DFT results

We ran PBEsol ΔSCF on r²SCAN+rVV10 geometries on a surface W atom (bonded to 10 W, and to 3 C of the adsorbate; 0.1 Å above the adsorbate-free surface's top heavy atom) beside intact adsorbed Mo(C6H6)2 on W(110) (clean surface) (areal coverage of 0.88 per square nanometer) (remark: its lab check passed, but had no case like this; partly dissociated, with a bond stretched by over 18%) and found that its W 4f7/2 BE (vs. E_F, one-point calibration to experiment) is 31.28 eV and its ΔBE(W 4f7/2) vs. the substrate peak is -0.11 eV.